First-principles data

- H in place of one Si atom 0.7 Å below the Si/Ti-terminated TiSi(210) surface, axes b < c < a, H sits at the side of the vacancy, whose formation is included: rev-vdW-DF2 (remark: this method missed its lab check on pure metals) energy to substitute H for Si, with H from ½ H₂(g) and Si returned to Si(s) 2.08 eV, seg. energy (ref. like site at depth 5.0 Å, negative favors this site) 0.24 eV
- TiSi₂(131) surface step SiH₂CH₃(ad) → SiHCH₃(ad) + H(ad) (Strukturbericht C54, Si/Ti-terminated, cell edges a < b < c): RPBE//rev-vdW-DF2 (remark: not checked against measurements) reaction energy with each species adsorbed separately -0.04 eV